DFT results

Task: estimate the WC result for LiScNiSn in F-43m, no. 216.
Answer: hole conductivity effective mass (directional harmonic mean) 0.385 m_0